With DFT-PBEsol, we obtain for the (110) face of zinc-blende cuprous chloride (11.2 Å thin film) an average nearest-neighbor distance of 2.237 angstrom, a film thickness t from the outermost nuclear positions of 9.910 angstrom and a minimum interatomic distance of 2.211 angstrom.
With DFT-PBEsol, we obtain for the (11-20) surface of NaNbO3 (space group R3c) (8.2 Å film) an average nearest-neighbor distance of 1.948 angstrom.
Calculations on the (11-20) face of wurtzite magnesium telluride (16.0 Å thin film) with DFT-PBEsol yield an average nearest-neighbor distance of 2.758 angstrom, a film thickness t from the outermost nuclear positions of 14.07 angstrom and a minimum interatomic distance of 2.713 angstrom.
Calculations on the (100) face of TaWMo (space group Fmm2, no. 42) (4.8 Å thin film) with DFT-PBEsol yield an average nearest-neighbor distance of 2.530 angstrom, a film thickness t from the outermost nuclear positions of 3.001 angstrom and a minimum interatomic distance of 2.479 angstrom.